| crystal | symmetry | case | method | linear CTE at 300 K (MD, DFT-corrected potential) [ppm/°C] |
|---|---|---|---|---|
| BaSm$_{2}$PtO$_{5}$ | P4/mbm | - | PET-OMat corrected by r2SCAN, by classical dynamics at 300 K | 12.6 |
| BeV2O6 | P-1 | temperature: 800 | PET-MAD corrected by r2SCAN, by classical dynamics at 300 K | -11.5 |
| LaNbO4 | I41/amd | temperature: 1200 | PET-MAD corrected by r2SCAN, by classical dynamics at 300 K | 4.3 |
| CuTaO3 | C2/m | - | PET-MAD corrected by r2SCAN, by classical dynamics at 300 K | 1.9 |
| high-temperature hexagonal barium aluminum oxide | - | temperature: 1200 | PET-MAD corrected by r2SCAN, by classical dynamics at 300 K | 9.9 |
| ArSi$_{3}$O$_{6}$ | R-3m | temperature: 1200 | PET-MAD corrected by r2SCAN, by classical dynamics at 300 K | -4.3 |